| crystal | space group | case | theory | remark | result |
|---|---|---|---|---|---|
| the reaction CNH2* → NH2* + C* on Si-terminated NbSi2(10-12) | - | - | rev-vdW-DF2 | not checked against measurements; the surface itself rearranges | reaction energy with each species adsorbed separately -0.69 eV |
| BBB* → B2* + B* on the Si-terminated NiSi2(111) surface | - | - | harmonic transition-state theory on r²SCAN+rVV10//rev-vdW-DF2 | the same calculation in rev-vdW-DF2 missed its lab check on barriers; the surface itself rearranges | log10 of the forward rate constant in s⁻¹ at 200 °C 0.9; log10 of the forward rate constant in s⁻¹ at 300 °C 3.1; log10 of the forward rate constant in s⁻¹ at 400 °C 4.7 |
| bare Cu(111) surface | - | reaction Ru(EtCp)2 → Ru(EtCp)* + EtCp* (Ru(EtCp)2 = bis(ethylcyclopentadienyl)ruthenium) at a full inhibitor layer of CF3COOH (bound by CF3COOH → C2O2F3* + ½ H2; 6.1 per nm²), less one molecule per cell,, supercell area of 1.48 nm² | optB88-vdW//r²SCAN+rVV10 | not checked against measurements; a surface atom is drawn up, over an unknown barrier; from a constrained structure, not a true saddle; the inhibitors move aside, over an unknown barrier | ETS relative to the separated reactants 2.70 eV; shift of the transition-state energy by the inhibitor, inhibited less uninhibited surface, each at its best site 2.92 eV |
| H-transfer step from adsorbed CNH2 to the Ir(111) surface, CNH2* → CNH* + H* | - | - | optB88-vdW//rev-vdW-DF2 | the same calculation in rev-vdW-DF2 missed its lab check | barrier height from the adsorbed reactant to the transition state 1.45 eV |
| the reaction Si2H6* → SiH3SiH2* + H* on Si-terminated C54-TiSi2(111) precovered with 8.8 Br per nm² | - | 1.36 nm² cell | harmonic transition-state theory on r²SCAN+rVV10//rev-vdW-DF2 | the same calculation in rev-vdW-DF2 missed its lab check on clean surfaces' barriers; the surface itself rearranges; the layer has a lower arrangement that the search missed; the search may have missed a lower arrangement of the layer; may include a further rebuilding of the surface; the layer is metastable | log10 of the forward rate constant in s⁻¹ at 200 °C -5.5; log10 of the forward rate constant in s⁻¹ at 300 °C -2.6; log10 of the forward rate constant in s⁻¹ at 400 °C -0.5 |
| reaction Mo(PhEt)2* → Mo(cyclo[C(CHCH3)CHCHCHCHCH])(PhEt)* + H* on Mo(110) precovered with 4.6 CN per nm² | - | 1.75 nm² cell, PhEt: ethylbenzene | rev-vdW-DF2 | this method missed its lab check on clean surfaces' barriers; any barrier to entering the layer is left out | apparent activation barrier, referenced to the gas-phase reactant -1.27 eV |
| OH⁻-induced splitting of Si(OH)2F-OSi(OH)3 (SiO2 model cluster) at its Si–O bond under aqueous conditions | - | 3 additional explicit water molecules, 1 M etchant, associative mechanism | ωB97M-V/C-PCM//B3LYP-D4 | this method missed its lab check | ΔG‡(25 °C, largest rise from reactants or any earlier minimum) 44.3 kJ mol⁻¹; log10 of the pseudo-first-order Eyring rate constant per bond in s⁻¹ at 25 °C and 1 mol/L etchant 5.0 |
| (0001)-oriented α-quartz (SiO2) with 9.7 × 10¹⁴ geminal surface hydroxyls per cm² | - | etch step (*O)2SiF(OH) + HF(g) + NH3(g) → (*O)2SiF2 + H2O(g) + NH3(g) (HF replacing OH, with NH3 as the proton's relay), in-plane cell area of 1.44 nm² | HSE06-D3(BJ)//r²SCAN+rVV10 with a ωB97M-V cluster correction | not checked against measurements; a lower adsorbed state, with the proton already passed, may exist; a proton is already shared or passed in the adsorbed state | E(slab with both reactants co-adsorbed) − E(slab) − ΣE(isolated molecules) -1.10 eV |
| interstitial O2 in amorphous In-Zn-O (In:Zn = 1:1) | - | - | DD-PBE0 | a learned potential made the glass; not checked against measurements, and a related check on crystals missed; the sites that gave a value needn't be typical | standard deviation over sites beside voids of the effective correlation energy U 0.39 eV |
| amorphous ZrSiO4 | - | reaction Zr-O + H2O → Zr-OH + H-O of one molecule with one Zr-O bond, at one 2.12 Å bond picked as typical, with the attacked Zr bonded to 7 O, and the leaving O to 3 Zr at angles of 109° and 132° to the bond | r²SCAN+rVV10 | barely checked against measurements; a learned potential made the glass; other bonds change too; probably about 0.2 eV too low, to judge by coupled cluster on molecules; the search is unsure in glasses with a metal; the attacked bond doesn't fully break; includes a lasting rearrangement of the glass | transition state energy ETS (referenced to the free gas and pristine glass) 0.97 eV |
| clean (0001) face of Al2O3 in the alpha phase | - | O atom (in C2H7OSi; bonded to H and Si, and to Al of the surface) of reacted SiMe3(OH) (split into C2H7OSi (on Al and O) and CH3 (on Al)), surface coverage 0.73 nm⁻² | HSE06 ΔSCF on r²SCAN+rVV10 geometries | not checked against measurements; other products may be lower | core-level O 1s binding-energy shift (relative to O bonded to H and Si in gaseous SiMe3(OH)) 1.09 eV |
| Ru(0001) with adsorbed Si2H6 and no other surface species or termination layer | - | coverage 0.99 per nm², reacted: split into Si2H2 (on Ru) and 4 × H (on Ru), 4 Si-H bonds opened | r²SCAN+rVV10 | this method missed its lab check | reactive adsorption energy relative to the gas-phase molecule (negative = exothermic) -6.17 eV |
| a-In–Ga–Zn–O with cation ratio In:Ga:Zn = 3:1:1 | - | In atom (bonded to 6 O; to 5 O without the defect; 2.94 Å from the defect) at interstitial H (charge +1; as a hydroxyl; nearest metals In at 2.5 Å, In at 2.8 Å, In at 2.9 Å, In at 3.1 Å and In at 3.1 Å) | HSE06 on r²SCAN geometries | such values missed their lab check, which had only other elements; a learned potential made the glass | ¹¹⁵In quadrupole coupling C_Q (eQV_zz/h) -374 MHz |
| amorphous organosilicate dielectric (SiCOH) with a CH2 bridge fraction of 0.25 (model composition Si32C16O48H32) | - | one H2O molecule, energetically preferred site in one glass model, centered 2.26 Å from the nearest atom of the unperturbed network, closest approach H–O at 1.95 Å, guest at rest | r²SCAN+rVV10 | the glass is a bond-switching model | atoms-in-molecules (AIM) net molecular charge -0.02 e; bond length (maximum over the molecule's bonds) 0.973 angstrom; maximum atomic displacement of the glass 0.18 angstrom; host strain energy 0.04 eV |
| peroxide defect formed by hole self-trapping (charge state +2) in a-InGaZnO4 | - | on atoms within a few Å of an O site at the VBM, initially bonded to Ga (1.79 Å), Zn (1.90 Å) and Zn (2.05 Å) | r2SCAN meta-GGA | a learned potential made the glass; not checked against measurements, and a related check on crystals missed; a single hole may be bound too weakly; one site in one model; the holes would rather be in the valence band | effective Hubbard correlation energy U of the defect 0.23 eV |
| orthorhombic Si2N2O | Cmc21 | Fe_Si, charge -2, spin 2, about C1 symmetry, nucleus: O with 1 Si at 1.56 Å and 1 Fe at 1.88 Å, 1.88 Å from the atom with the most spin | HSE06 hybrid DFT | - | oxygen-17 hyperfine interaction tensor eigenvalue closest to zero -8.14 MHz; ¹⁷O principal hyperfine coupling constant (middle by magnitude) -8.81 MHz; ¹⁷O principal hyperfine coupling constant (largest in magnitude) -11.8 MHz; core contribution to the ¹⁷O Fermi contact term 2.22 MHz |
| m-HfO2 | - | Ti_i, most favourable atomic arrangement for each defect charge | DD-r²SCAN | the supercell may bias an open shell's anisotropy; not checked against measurements | lowest diagonal component of the elastic dipole tensor in its principal axes, for charge state +3 and a Fermi level at the valence band edge (positive if it swells the crystal) -4.2 eV; elastic dipole tensor, middle principal component, q = +3, EF at VBM, positive if the defect expands the lattice 12.5 eV; largest principal value of the elastic dipole tensor in charge state +3 with the Fermi level at the VBM (positive for lattice expansion) 26.2 eV |
| gaseous GaO2⁺ | - | triplet, cation of: gallium dioxide | ωB97X-D3(BJ) | a ground state's spin is unsure | centre-to-ligand Ga–O distance 1.748 angstrom; O–Ga–O angle 180 ° |
| amorphous silicon oxycarbide with 9% C and no H (modelled as Si42C10O64) | - | one H2O molecule, at one cell's lowest site, centred 2.29 Å from the nearest atom of the undisturbed glass, closest contact O to Si 1.96 Å | r²SCAN on r²SCAN+rVV10 geometries | not checked against measurements; the glass is a bond-switching model; for the intact gas, which may also react with the glass | insertion energy (from the gas phase, negative when bound) -0.67 eV |
| amorphous In-Zn oxide (In:Zn = 1:3) | - | In atom (bonded to 6 O and 1 H; to 6 O without the defect; 2.09 Å from the defect) at an O vacancy holding one H (charge -1; as H on metal; the missing O was bonded to 1 In and 3 Zn; nearest metals In at 1.4 Å, Zn at 1.8 Å, Zn at 2.1 Å, Zn at 2.7 Å and Zn at 3.3 Å) | LAK on r²SCAN geometries | such values missed their lab check, which had only other elements; a learned potential made the glass; it may ionize in a larger cell; metals trap two of the electrons, and in HSE06 such forms are almost never as stable as charge +1 | ¹¹⁵In quadrupole coupling C_Q (eQV_zz/h) 110 MHz |
| heavily doped InGaZnO4 (R3m) in which 3.1×10²¹ titanium atoms per cm³ replace 25% of the gallium atoms | - | periodically doped crystal, Ga and Zn segregated by layer, neutral dopants, cell held at the pristine r2SCAN size and shape, no spin-orbit interaction | TASK on r²SCAN geometries | the same calculation in HSE06 missed its lab check; dopant states pin the Fermi level, so the carrier count is an estimate | Drude effective mass in the c direction of the dopant-free host with the same number of electrons in rigid bands 0.492 m_0; conductivity effective mass perpendicular to c (pristine host, rigid-band model, same electron density) 0.432 m_0 |
| monoclinic (P21/c) Hf0.5Zr0.5O2 with Ge on 6.25% of the cation sites | - | clamped to the polar phase's (001) plane at -3% biaxial strain, in its own lowest orientation, one quasi-random Hf15Zr15Ge2O64 cell | DFT (PBEsol) | not checked against measurements | calculated band gap (counting any defect levels) 3.4 eV |
| the fcc Al(111) / 7 atomic planes of Ti-terminated rock-salt TiN(111) / fcc Al(111) junction | - | listed from the bottom up, strained by up to 3.7%, close-packed rows parallel, the two leads twinned | RPBE | the same calculation in r2SCAN missed its lab check; an idealized interface | adhesion energy between the TiN and the upper Al 3.63 J m⁻² |
| Nb | Im-3m | Nb migration by the vacancy mechanism, path: a nearest-neighbour hop | RPBE | an unconfirmed saddle | barrier height for migration 0.44 eV |